First-principles data

A neutral Hf vacancy (next to 1 C and 5 N) in Hf5CN4 [I4/mmm] (50-atom cell) was studied in BEEF-vdW, where its density of states within about 0.4 eV of the Fermi level equals 0.244 states/eV per atom.
Within SCAN+rVV10, Cu_{Co} (site 4 of 4) in Nb3MoCo8 [#156] (x_Cu = 12.5%) is found to have a density of states within about 0.4 eV of the Fermi level of 1.038 states/eV per atom, a spin polarisation near the Fermi level of -15.55 %, a net spin moment of the cell of 12.93 μB and a largest spin moment on one atom of 1.788 μB.
Hf3Zr5C2N2 [#5] was studied in OFR2, where its density of states within about 0.4 eV of the Fermi level equals 0.507 states/eV per atom.
Within AM05, Y_{La} (11-fold site) in La2CoGe2 [#12] (1 out of 12) is found to have a density of states within about 0.4 eV of the Fermi level of 0.842 states/eV per atom.
S substituting for O in La3ScO [R-3m] (1 in 7) was studied in LDA, where its density of states within about 0.4 eV of the Fermi level equals 1.041 states/eV per atom.
BaSr2Cu [#160] was studied in OFR2, where its density of states within about 0.4 eV of the Fermi level equals 1.074 states/eV per atom.
A neutral Ti vacancy (6-fold site) in Ti3GeN2 [P63/mmc] (48-atom cell) was studied in r²SCAN, where its density of states within about 0.4 eV of the Fermi level equals 0.455 states/eV per atom.
Within r²SCAN, Zn substituting for Pd (12-fold site) in Pd8AuSn6 [R-3] (1 in 16) is found to have a density of states within about 0.4 eV of the Fermi level of 0.330 states/eV per atom.
Within GGA-PBEsol, Mg3Gd [#225] (remark: not the ground state) is found to have a density of states within about 0.4 eV of the Fermi level of 1.391 states/eV per atom, a spin polarisation near the Fermi level of -64.46 % and a largest spin moment on one atom of 7.073 μB.
Mn_{Fe} in skutterudite EuFe4P12 (1 out of 8) was studied in PBEsol+SOC, where its density of states within about 0.4 eV of the Fermi level equals 0.652 states/eV per atom, its net spin moment of the cell equals 14.35 μB, its largest spin moment on one atom equals 6.305 μB and its largest orbital moment on one atom, in size equals 0.473 μB.
La2Y3ScTe6 [P-1] was studied in r²SCAN, where its density of states within about 0.4 eV of the Fermi level equals 0.686 states/eV per atom.
V substituting for Mo in Ti2MoPd [P4/mmm] (1 in 8) was studied in GGA-PBEsol, where its density of states within about 0.4 eV of the Fermi level equals 0.784 states/eV per atom.